Computed values

hexagonal UIrSn in #189 by DFT (r2SCAN) (remark: the magnetic order is undecided) -> max. atomic moment 2.26 μ_B, saturation magnetization 0.00 T, magnitude of the spin polarisation P at the Fermi energy 0.00 %, ferromagnetic stabilization energy relative to the lowest competing magnetic order -3 meV per magnetic atom
tetragonal Hg7Cd24TaTe32 in #111 by r2SCAN+rVV10 (remark: the magnetic order is undecided) -> max. atomic moment 1.21 μ_B, saturation magnetization 0.01 T, magnitude of the spin polarisation P at the Fermi energy 38 %, ferromagnetic stabilization energy relative to the lowest competing magnetic order 2 meV per magnetic atom
TiVO4 in C2/m by DFT (r2SCAN) (remark: the magnetic order is undecided) -> max. atomic moment 0.77 μ_B, saturation magnetization 0.19 T, ferromagnetic stabilization energy relative to the lowest competing magnetic order 1 meV per magnetic atom
monoclinic Cs4Fe2O5 in #15 by r2SCAN+U -> max. atomic moment 3.61 μ_B, saturation magnetization 0.00 T, ferromagnetic stabilization energy relative to the lowest competing magnetic order -136 meV per magnetic atom